Computed values

Compound	Space group	Case	Functional	Remark	Result
α-cristobalite SiO2(101) with 4.9 single silanols per nm²	-	reaction O-GaMe2* + glycol → O-GaMe(OCH2CH2OH)* + CH4 (co-reactant's ligand exchange; following O-H* + GaMe3 → O-GaMe2* + CH4; the grafted Ga is bonded to one O and one OH of the surface), 1.63 nm² cell	HSE06-D3(BJ)//r²SCAN+rVV10	not checked against measurements	net energy change from isolated reactants to isolated products -0.78 eV; E(separated products) − E(separated reactants) at the best site found -1.47 eV; reaction energy ΔE from non-interacting reactants to adsorbed products, desorption not included -1.00 eV; energy change on desorption of the product molecule (adsorbed → gas) 0.22 eV
sapphire (alumina)	-	Ga<sub>Al</sub>-H<sub>i</sub>, spin state with total moment 0 μB for defect charge -1 and 1 μB for defect charge -2	DD-r²SCAN	such values missed their lab check	vertical optical transition energy for electron ionization at q = -2 3.01 eV; vertical PL energy, valence band hole captured by the defect at q = -2 7.14 eV
amorphous In-Ga oxide (In:Ga = 1:5)	-	Ga atom (bonded to 5 O; 3.65 Å from the defect) at an O vacancy holding one H (charge +1; as H on metal; the missing O was bonded to 3 Ga; nearest metals Ga at 1.5 Å, Ga at 1.9 Å, Ga at 3.4 Å, Ga at 3.6 Å and Ga at 3.6 Å)	DFT (r2SCAN)	not checked against measurements; a learned potential made the glass; includes a lasting rearrangement of the glass; without the cell's charged background, about 0.2 eV higher per unit of positive charge; with the core hole its sign may differ	initial-state Ga 1s binding energy relative to the average for gallium in the defect-free film 0.22 eV; Ga 1s binding energy shift without final-state effects, relative to the same atom in the absence of the defect -0.02 eV
monoclinic hafnium oxide	-	Sn<sub>Hf</sub>-Sn<sub>Hf</sub>, charge -1, spin 1/2, about C1 symmetry, nucleus: O with 2 Hf at 2.02 to 2.10 Å and 1 Sn at 2.09 Å, 2.09 Å from the atom with the most spin	PBEsol on HSE06 geometries	this charge is never the stable one	isotropic ¹⁷O HFCC -57.1 MHz; ¹⁷O anisotropic HFCC A<sub>aniso</sub> (A∥ = A<sub>iso</sub> + 2A_aniso) -8.25 MHz; ¹⁷O quadrupolar coupling constant C<sub>Q</sub> -2.80 MHz; spin-up minus spin-down electron count in the atom's Voronoi cell 0.058 electrons
CH<sub>3</sub>CH<sub>2</sub>OH(ads) → CH<sub>3</sub>CHOH(ads) + H(ads) on Ru(0001) with 2.9 nm⁻² of preadsorbed trimethylenemethane	-	1.02 nm² cell, tmm: trimethylenemethane	RPBE//rev-vdW-DF2	-	forward barrier E<sub>a</sub>,fwd, referenced to the adsorbed reactant 2.59 eV; transition-state energy relative to the separately adsorbed products 0.69 eV; apparent activation energy relative to the gas-phase reactant 2.68 eV
pristine GaAs(110) surface with +3.0% strain applied in the surface plane	-	neutral Sb atom on As's site, periodic surface cell, 1.44 nm²	ωB97M-V//r²SCAN+rVV10	r2SCAN+rVV10 missed its lab check	segregation energy from the sixth atomic layer to the top atomic layer, negative if favourable -0.24 eV; segregation energy, 6th atomic layer → 2nd atomic layer (negative = favourable) -0.01 eV; segregation energy from the sixth atomic layer to the third atomic layer, negative if favourable -0.05 eV; energy of the atom in the fourth layer relative to the sixth layer -0.02 eV
gaseous AlMe2(OH)	-	name: hydroxodimethylaluminium	binary-encounter-Bethe (BEB) theory on G0W0 levels//ωB97X-D3(BJ)	not checked against measurements	electron-impact TICS at 100 eV 11.1 Å²; electron-impact TICS at 200 eV 8.74 Å²; electron-impact TICS at 500 eV 5.09 Å²; electron-impact TICS at 1000 eV 3.08 Å²
(111) face of bare iridium	-	ordered monolayer of the phosphonic acid C6H2F5O3P (R-PO(OH)2 → RPO3H* + ½ H2, R = pentafluorophenyl), packing density 3.93 molecules/nm², 2 per supercell	r²SCAN+rVV10 on rev-vdW-DF2 geometries	not checked against measurements; a thicker slab probably binds a little more strongly	reaction energy per molecule relative to the uncoated surface and gas-phase molecules (negative = favorable) -2.00 eV
fivefold site of ScF<sub>3</sub>(100)	-	ligand transfer F* + SiCl2(CH3)2 → Cl* + SiFCl(CH3)2, which hands Cl to a top Sc atom (originally bonded to 5 F), 1.62 nm^2 surface supercell	ωB97M-V//r²SCAN+rVV10	r2SCAN+rVV10 missed its lab check on barriers; a more strongly bound state lies off this path	E<sub>a</sub>,overall (largest rise from any state to a later one, incl. desorption) 0.67 eV
near-interface Si-O bond (regular, non-defective) in SiO<sub>2</sub> on polar-face 4H-SiC, structural model 3	-	0.2 Å into the amorphous SiO2 from interface 1, the Si face, (0001), of 4H-SiC against SiO2, total charge 0, reaction: Si-O + H2O → Si-OH + H-O	HISS	one path at one site in one model; a route with other bond changes is lower; an end point may not be fully relaxed; HSE06 and r2SCAN have different tops; r2SCAN's zero-point terms may not suit the hybrids; not checked against measurements	TS energy referenced to the separated reactants, neutral site and gas-phase H<sub>2</sub>O 1.58 eV
gas-phase proton-transfer reaction RuO(OH)<sub>2</sub>F<sub>2</sub> + H<sub>2</sub>O → RuO(OH)<sub>3</sub>F + HF	-	-	CCSD(T)//ωB97X-D3(BJ)	the same calculation in ωB97M-V missed its lab check on transition metals' reaction enthalpies	ΔH<sub>rxn</sub> at 298 K -26.0 kJ/mol
aluminum nitride	-	C<sub>N</sub>-Hf<sub>Al</sub>, charge -1, spin 1/2, about Cs symmetry, nucleus: N with 4 Al at 1.85 to 1.91 Å, 3.6 Å from the atom with the most spin	hybrid DFT (HSE06)	-	¹⁴N isotropic hyperfine coupling constant 39.0 MHz; axial part b of the ¹⁴N hyperfine interaction (A∥ = a<sub>iso</sub> + 2b) 2.36 MHz; ¹⁴N nuclear quadrupole coupling constant -0.25 MHz; EFG asymmetry (V<sub>xx</sub> − V<sub>yy</sub>)/V<sub>zz</sub> 0.51; spin-up minus spin-down electron count in the atom's Voronoi cell 0.068 electrons; s-orbital spin population in the atom's PAW sphere 0.012 electrons
germanium telluride	R3m, rhombohedral	polar rhombohedral phase, resolved shear on (0001) in [-12-10], other stresses zero	DFT (r2SCAN)	-	shear-induced dilatation at 1.4% shear strain 0.0 %; shear-induced dilatation at 3.5% shear strain 0.3 %; shear-induced dilatation at 4.4% shear strain 0.4 %; shear-induced dilatation at 5.2% shear strain 0.5 %; shear-induced dilatation at 5.7% shear strain 0.4 %
bare C54-TiSi2(001)	-	Cl atom (in Cl3W; bonded to W, and to Ti of the surface; one of 2 alike) of reacted WCl6 (split into Cl3W (on Si and Ti) and 3 × Cl (on Ti)), coverage 0.64 per nm²	r²SCAN ΔSCF on r²SCAN+rVV10 geometries	not checked against measurements; the thin slab distorts; the surface is metastable, as it has a lower form; other products may be lower	ΔBE(Cl 2p3/2) vs. Cl bonded to W in WCl<sub>6</sub>(g) (adsorbate-free surface work function Φ added) -2.85 eV; Cl 2p3/2 BE shift, initial-state part (adsorbate-free surface WF added, reference: Cl bonded to W in gas-phase WCl<sub>6</sub>) -0.90 eV; Cl 2p3/2 BE shift due to final-state effects, referenced to Cl bound to W in WCl<sub>6</sub> vapor (WF of the adsorbate-free surface added to the BE) -1.95 eV
a-GaZnO (Ga:Zn = 1:1)	-	O atom (bonded to 2 Ga and 2 Zn; 3.73 Å from the defect) at interstitial H (charge +1; as a hydroxyl; nearest metals Ga at 2.4 Å, Zn at 2.6 Å, Zn at 2.6 Å, Ga at 2.6 Å and Zn at 2.7 Å)	DFT (r2SCAN)	such values missed their lab check; a learned potential made the glass	¹⁷O NMR quadrupolar coupling parameter C_Q 3.78 MHz; electric-field-gradient (EFG) asymmetry η 0.57
the aqueous equilibrium [Ga(H2O)6]³⁺ + C5H7NO4²⁻ ⇌ [Ga(C5H7NO4)(H2O)3]⁺ + 3 H2O	-	ligand, in any protonation state: L-glutamate	PBE0-D3(BJ)/SMD//B3LYP-D4 with 12 explicit outer waters	the same calculation in ωB97M-V/SMD missed its lab check; the method's mean absolute error on like measurements is 3.3 log units	log₁₀ K<sub>bind</sub> (25 °C) 12.9